Computed values

crystal & symmetry & system & theory & remark & result \\
\hline
VSnS4 & Pmn21 & - & BEEF-vdW & - & net spin moment 0.15 μ_B/atom \\
MgVO3 & Cmcm & (110) surface, 14.0 Å film & HSE06 & - & electron affinity χ 2.22 eV \\
monoclinic Y$_{5}$ZrSb$_{6}$ & C2/m & - & HSE06 & - & DOS within ~0.4 eV of E$_{F}$ 0.236 states/eV per atom \\
hexagonal Ba$_{5}$Al$_{5}$P & P-6m2 & neutral phosphorus on the aluminum site (P$_{\mathrm{Al}}$) (6-fold site), 44 atoms/cell & PBEsol & - & DOS within ~0.4 eV of E$_{F}$ 0.458 states/eV per atom \\
monoclinic Bi$_{2}$Sb$_{4}$STe$_{8}$ & Cm & ultrathin sheet, 2-layer slab & rVV10 & - & calculated energy gap 0.35 eV \\
hexagonal Ca$_{2}$MgRh$_{3}$(10-10) slab & P6$_{3}$/mmc & 9.5-Å-thick slab & r²SCAN & - & surface energy σ 1.26 J m⁻² \\
rhombohedral RuNi$_{3}$Si$_{4}$ & R3 & antimony-on-silicon substitution (Sb$_{\mathrm{Si}}$) (next to 6 Ni, 1 Ru and 6 Si), 1/16 substitution & r²SCAN & - & lattice parameter along the a axis 6.395 Å; c 8.022 Å; doped-site bond distance d$_{avg}$, averaged over the 13 nearest neighbours 2.715 Å; volume change per atom 2.726 % \\
orthorhombic Ti$_{2}$CoNiSi$_{2}$ & Pmc2$_{1}$ & - & HSE03 & doubtful: the average over energy may be far from the value at the Fermi level itself, and can even change the other way & DOS within ~0.4 eV of E$_{F}$ 0.536 states/eV per atom \\
monoclinic Zr$_{3}$CoSi$_{3}$ & C2/m & - & HSE06 & - & DOS within ~0.4 eV of E$_{F}$ 0.386 states/eV per atom \\
3R-CuInO$_{2}$ & - & aluminum-on-indium substitution (Al$_{\mathrm{In}}$), 1/7 substitution & r²SCAN & - & substitution energy -3.29 eV \\
Sc2CuGe2 & C2/m & (010) surface, 6.0 Å film & vdW-DF3-opt1 & - & E$_{vac}$ − E$_{F}$ 4.12 eV \\
orthorhombic GaS(001) slab & Pnnm & 10.9-Å-thick slab & r²SCAN & - & electron affinity χ 4.00 eV \\
BaSr2RuSb2O6 & P3m1 & - & PBEsol & - & DOS within ~0.4 eV of E$_{F}$ 0.364 states/eV per atom \\
monoclinic Sn$_{2}$HfF$_{8}$ & C2/m & ultrathin sheet, 1L nanosheet & r2SCAN+rVV10 & - & valence band maximum below the vacuum level 6.89 eV \\
triclinic NiAu$_{5}$In$_{4}$ & P-1 & gallium-on-indium substitution (Ga$_{\mathrm{In}}$) (next to 4 Au and 2 Ni), 1/12 substitution & SOGGA & - & DOS within ~0.4 eV of E$_{F}$ 0.401 states/eV per atom \\
Sc$_{4}$Pt$_{2}$CuZn & - & film with its surfaces parallel to the (11-20) planes, slab thickness ca. 9 Å, Miller indices {110} referred to the underlying cubic lattice & HSE06 & - & calculated energy gap 0.00 eV \\
monoclinic SrTcO$_{3}$(110) slab & C2/m & 10.4-Å-thick slab & HSE06 & - & calculated energy gap 1.71 eV \\
trigonal BaV$_{2}$F$_{6}$(10-11) slab & P-31m & 14.3-Å-thick slab & HISS & not the ground state & largest local spin magnetic moment μ$_{spin}$ 2.470 Bohr magnetons \\
trigonal RbKAg$_{2}$Te$_{2}$(11-20) slab & P-3m1 & 7.1-Å-thick slab & HSE06 & - & surface energy σ 0.30 J m⁻² \\
orthorhombic Ag$_{2}$SnS$_{2}$Te(100) slab & Cmc2$_{1}$ & 12.3-Å-thick slab & HISS & doubtful: it includes the strain energy of another functional's geometry & surface energy σ 0.18 J m⁻² \\
hexagonal AuCuGa$_{2}$O$_{4}$ & P-6m2 & silver-on-copper substitution (Ag$_{\mathrm{Cu}}$), 1/4 substitution & HSE06 & - & calculated largest eigenvalue gap in the neighborhood of the Fermi level 1.372 eV; calculated E$_{LUMO}$ − E$_{HOMO}$ 1.372 eV \\
monoclinic Rb$_{2}$NaLiCu$_{2}$As$_{2}$ & Pm & - & PBEsol & - & formation energy per atom -0.32 eV/atom \\
CsPbBr3 & Cmcm & Cl substituting for Br (4-fold site), 1 in 18 & r2SCAN+rVV10 & - & substitution energy -0.24 eV \\
CoAuIn & P3m1 & (11-20) surface, 6.7 Å film & vdW-DF-cx & - & E$_{vac}$ − E$_{F}$ 4.49 eV \\